[detailed balance with unit sticking on rev-vdW-DF2] (CH₃)₃CNH₂(ads) on Mo(111) (remark: this method missed its lab check on binding energies): lg(k_des/s⁻¹) at T = 200 °C = 2.9, lg(k_des/s⁻¹) at T = 300 °C = 5.2, lg(k_des/s⁻¹) at T = 400 °C = 6.9